| formula | space group | case | method | remark | result |
|---|---|---|---|---|---|
| dissociation of adsorbed HfNCl into adsorbed HfCl and N on Hf/N-terminated HfN(100) | - | - | RPBE//rev-vdW-DF2 | - | forward barrier E_a,fwd, referenced to the adsorbed reactant 3.05 eV |
| extra O atom at an interstitial site near the amorphous Al₂O₃/amorphous InGaZnO₄ interface | - | 0.5 Å into amorphous InGaZnO₄ from interface 2, bonded to 1 O + 1 Zn at charge +2 and to 1 Al + 2 In + 1 Zn at charge -2 | r2SCAN | one site in one model; a metastable level in HSE06; the glass itself may hold the carrier; includes a wider rearrangement of the stack; not converged with the cell's size; its depth differs with its charge; the same calculation in HSE06 missed its lab check | Fermi level above the amorphous InGaZnO₄ VBM at which charge states -1 and -2 have equal formation energy 0.39 eV |
| two-step (EtCp)2MoH2–H₂ sequence for thermal ALD of Mo on Mo(110) | - | doses: 10 Pa for 2 s then 100 Pa for 10 s, with 5 s purges | a mean-field microkinetic model on rev-vdW-DF2 (worse than guessing on published processes) | this model missed its lab check; the precursor already loosens a ligand as it lands; the model has no sink for the precursor's carbon, so any that stays limits growth; no growth of Mo, with solid C favoured; that may be false, as this functional puts deposition too far uphill | net growth per cycle (GPC) of Mo at 200 °C 0.00 atoms/nm² |
| MgO | Fm-3m | Na on Mg's site next to a vacancy of O, charge +1, atom: Na with 5 O at 2.17 to 2.21 Å, part of the defect | HSE06 ΔSCF on r2SCAN geometries | such values missed their lab check, which had only other elements | Na 1s core-level shift with respect to Na_Mg in the -1 charge state 1.53 eV |
| bare Ag(111) substrate | - | ordered monolayer of C6H6O (R-OH → RO* + ½ H2, R = phenyl), 4.63 × 10¹⁴ molecules/cm², 2 per cell | BEEF-vdW on rev-vdW-DF2 geometries | this kind of calculation missed its lab check; such changes were mostly too negative | work function change upon coating 0.08 eV |
| Ge (Fd-3m) with Be on 0.781% of the Ge sites (3.4×10²⁰ cm⁻³) | - | periodic array of neutral dopants, at the undoped r2SCAN lattice, no spin-orbit coupling, conduction band edge taken at L | TASK on r2SCAN geometries | not checked against measurements | M_rms·V_cell for dopant scattering of holes (q = 0.48 Å⁻¹, states 0.28 eV from E_v) 73 eV Å³ |
| baddeleyite-type hafnia | - | Mg-for-Hf substitution complexed with a S-for-O substitution (MgHf–SO), charge -1, spin 1/2, on the O site with 3 Hf at a mean 2.08 Å, about C1 symmetry, nucleus: Mg with 4 O at 1.95 to 2.21 Å and 1 S at 2.36 Å, part of the defect, 2.36 Å from the atom with the most spin | PBEsol on HSE06 geometries | this charge is never the stable one; the isotropic part lacks core polarization | ²⁵Mg isotropic hyperfine coupling constant -1.12 MHz; ²⁵Mg axial hyperfine parameter b (A∥ = a + 2b) -0.40 MHz |
| low-cristobalite SiO₂(101) carrying 4.9 single (Q³) SiOH groups per 100 Å² | - | reaction O-P(NMe2)2* + H2O → O-P(NMe2)(OH)* + HNMe2 (co-reactant's ligand exchange; following O-H* + P(NMe2)3 → O-P(NMe2)2* + HNMe2; the grafted P is bonded to one O of the surface), slab area 1.63 nm² per cell | HSE06-D3(BJ)//r2SCAN+rVV10 | not checked against measurements | ΔE_ads of the pre-reaction complex (negative when bound) -0.77 eV; overall reaction energy ΔE (isolated reactants → isolated products) -0.03 eV; E(adsorbed products before desorption) − E(separated reactants) -0.79 eV; desorption energy E_des of the gaseous product 0.77 eV |
| wurtzite aluminum nitride | - | N vacancy, defect charge of +1 | HSE06 (partly with r2SCAN force constants) + T-matrix | not checked against measurements; the defect's scattering is probably a little low; a charged defect's resonance can depend on the cell's size; a lower structure may have been missed; this charge state may not be the stable one | first (lowest) phonon-scattering resonance frequency, from phase shifts, whether sharp or broad 5.2 THz |
| reaction Rh(cod)(Cp)* → Rh(cyclo[CCHCHCHCH])(cod)* + H* on Rh(211) precovered with 1.1 (Cp) per nm² | - | 1.78 nm² cell, cod: 1,5-cyclooctadiene | optB88-vdW//rev-vdW-DF2 | the same calculation in rev-vdW-DF2 missed its lab check on clean surfaces' barriers | E_TS relative to the gas-phase reactant -1.88 eV; change in transition-state energy from the clean surface, with both energies relative to the gas 0.57 eV |
| beta-Si3N4 | P63/m | interstitial Ta, net spin 0 μB at charge -1 and 1 μB at charge -2, in a metastable form at charge -1 | DD-r2SCAN | one charge is never the lowest (negative U); a lower electronic state was found; the same atoms are lower as another defect; such values missed their lab check | Franck–Condon energy E_FC in final charge state -1, from the ground-state geometry of initial charge state -2 0.60 eV; Huang-Rhys parameter for charge state -1, from the relaxed geometry of charge state -2 11; effective harmonic phonon energy of the q = -1 potential energy curve in the -1/-2 configuration coordinate diagram 44 meV; Franck–Condon energy E_FC in final charge state -2, from the ground-state geometry of initial charge state -1 0.59 eV; Huang-Rhys parameter for charge state -2, from the relaxed geometry of charge state -1 9.9; effective harmonic phonon energy of the q = -2 potential energy curve in the -1/-2 configuration coordinate diagram 46 meV |
| gas-phase formation of CH₃Si(CH₃)₂PH₂ and H₂ from SiH(CH₃)₃ and PH₃ by protonolysis | - | - | ωB97M-V//ωB97X-D3(BJ) | - | ΔH_rxn at 298 K -8.2 kJ mol⁻¹; Gibbs free energy of reaction at 100 °C and 1 bar -0.7 kJ mol⁻¹; Gibbs free energy of reaction at 200 °C and 1 bar 0.8 kJ mol⁻¹; Gibbs free energy of reaction at 300 °C and 1 bar 1.9 kJ mol⁻¹; Gibbs free energy of reaction at 400 °C and 1 bar 2.7 kJ mol⁻¹ |
| interstitial Ir in amorphous Si₂N₂O | - | charge state +1, averaged over the lowest-energy site in each cell | r2SCAN | this method missed its lab check; a learned potential made the glass; the guest binds to a flaw of the glass in some cells | d_min(Ir–X), X = any neighbouring atom 1.94 Å |
| rutile (titanium dioxide) | - | Ir-for-Ti substitution (IrTi), charge +2, spin 3/2, about D2h symmetry, nucleus: Ti with 6 O at 1.93 to 2.06 Å, 3.63 Å from the atom with the most spin, mean of 4 alike | r2SCAN on HSE06 geometries | not checked against measurements | ⁴⁷Ti quadrupolar coupling constant -21.5 MHz |
| intermediate in the aqueous cleavage of the Ge-Cl bond of Ge(OH)3-Cl by HCl | - | 3 further explicit waters, etchant at 1 mol/L, its parts already together, associative path; at this point: adduct | B3LYP-D4/C-PCM | - | length of the Ge–Cl bond to the leaving group 2.415 Å |
| amorphous gallium-zinc oxide (2:1 Ga:Zn) | - | Zn atom (bonded to 5 O; 3.57 Å from the defect) at interstitial H (charge -1; as H on metal; nearest metals Ga at 1.5 Å, Ga at 2.5 Å, Ga at 2.8 Å, Ga at 3.0 Å and Ga at 3.1 Å) | r2SCAN | such values missed their lab check; a learned potential made the glass; usually not the lowest form at this charge | ⁶⁷Zn C_Q -15.1 MHz; electric field gradient asymmetry parameter 0.41 |
| magnesium zinc oxide MgZnO₂ | No. 26 | Sn-for-Zn substitution (SnZn), chemically ordered alloy | DD-RSH-CAM | a charge may not be stable; the host's gap may be too wide | charge-state transition level (2+/1+) referenced to the VBM 4.31 eV; charge-state transition level (2+/1+) under the CBM 1.43 eV; charge-state transition level (1+/0) referenced to the VBM 4.43 eV; charge-state transition level (1+/0) under the CBM 1.30 eV |
| In₂O₃ in the amorphous phase | - | O atom (bonded to 3 In; 2.98 Å from the defect) at an O vacancy with one H 3.8 Å away (charge -1; as H on metal; the missing O was bonded to 3 In; the metals nearest to the vacant site are In at 1.8 Å, In at 1.9 Å, In at 2.2 Å, In at 3.5 Å and In at 3.5 Å) | LAK on r2SCAN geometries | such values missed their lab check; a learned potential made the glass; it may ionize in a larger cell; metals trap two of the electrons, and in HSE06 such forms are almost never as stable as charge +1 | ¹⁷O quadrupole coupling constant (C_Q) 5.00 MHz |
| α-aluminum oxide | No. 167 | F-for-O substitution complexed with a N-for-O substitution (FO–NO), charge -1, spin 1/2, about C1 symmetry, nucleus: O with 4 Al at 1.82 to 2.01 Å, 3.46 Å from the atom with the most spin | r2SCAN on HSE06 geometries | this charge is never the stable one | ¹⁷O nuclear quadrupole coupling e²Qq/h 1.86 MHz; local spin population from Voronoi analysis 0.020 electrons |
| diamond cubic silicon | - | C at a substitutional site complexed with Te at a substitutional site (CSi–TeSi), lowest formation energy configuration for each q | r2SCAN | - | lowest principal elastic dipole moment at charge 0 (positive sign: defect expands the lattice) -10.7 eV; intermediate eigenvalue of the elastic dipole tensor in charge state 0 (positive for lattice expansion) -10.7 eV; largest principal value of the elastic dipole tensor in charge state 0 (positive for lattice expansion) 8.5 eV |
| amorphous indium-gallium oxide (2:1 In:Ga) | - | O atom (bonded to 2 In and 1 Ga at 1.85 to 2.28 Å), quenched structure 5, no defects | LAK on r2SCAN geometries | such values missed their lab check; a learned potential made the glass | ¹⁷O quadrupole coupling constant (C_Q) 4.65 MHz |
| bare Cu(110) substrate | - | ordered monolayer of the phosphonic acid C8H19O3P (R-PO(OH)2 → RPO3H* + ½ H2, R = octyl), 3.72 × 10¹⁴ molecules/cm², 1 per cell | rev-vdW-DF2 | this kind of calculation missed its lab check; such tilts were far too large | inclination of the molecular tails to the surface normal 50 ° |
| O vacancy near the interface of a-SiO₂ on ML MoS₂ | - | in a-SiO₂, 5.5 Å from interface 2, site bonded to 2 Si, E_F at the monolayer MoS₂ VBM, referenced to molecular O₂ | r2SCAN+rVV10 | one site in one model; not checked against measurements | formation energy of the defect with charge q = +1 7.27 eV; formation energy of the defect with charge q = 0 5.39 eV |
| SiH₄* + Br* → SiH₃* + HBr* on Si-terminated Mo₅Si₃(110) | - | - | r2SCAN+rVV10//rev-vdW-DF2 | not checked against measurements | reaction energy at infinite separation of the adsorbed species 1.43 eV |